gaseous RuI2⁺, sextet, cation of: ruthenium diiodide; ωB97X-D3(BJ) (remark: a ground state's spin is unsure); Ru-I distance (center to ligand): 2.463 Å; I-Ru-I angle: 124 degrees
gaseous RuI4; PBE0-D3(BJ); Ru-I distance (centre to ligand): 2.485 Å; intrinsic atomic orbital charge on the central Ru: 0.40 e; Bader charge on the central Ru: 0.50 e
gaseous RuI(CO), name: carbonyliodoruthenium; ωB97X-D3(BJ) (remark: a ground state's spin is unsure); Ru-I distance: 2.599 Å; Ru-C distance: 1.917 Å; C-Ru-I angle: 173 degrees
gaseous RuI(CO)4, name: tetracarbonyliodoruthenium; ωB97X-D3(BJ); Ru-I distance: 2.648 Å; shortest Ru-C distance (center to ligand): 1.911 Å; longest Ru-C distance (center to ligand): 1.962 Å; smallest C-Ru-C angle: 93 degrees; largest C-Ru-C angle: 167 degrees; smallest C-Ru-I angle: 85 degrees